KBa<sub>2</sub>Au<sub>3</sub> (space group No. 164); PBE; magnetization M 0.00 Bohr magnetons per atom
SrPtGa (space group No. 62); r2SCAN; magnetization M 0.00 Bohr magnetons per atom
CsAuO<sub>2</sub> (space group No. 63); r2SCAN; magnetization M 0.00 Bohr magnetons per atom
Li<sub>2</sub>HgIn (space group No. 225); r2SCAN; magnetization M 0.00 Bohr magnetons per atom
TlAgTe (space group No. 129); r2SCAN; magnetization M 0.00 Bohr magnetons per atom
ThTe<sub>3</sub> (space group No. 11); r²SCAN+rVV10; magnetization M 0.00 Bohr magnetons per atom
Li<sub>2</sub>HgZrF<sub>8</sub> (space group No. 82); r2SCAN; magnetization M 0.00 Bohr magnetons per atom
SiHI (space group P21/m); r²SCAN+D4; magnetization M 0.00 Bohr magnetons per atom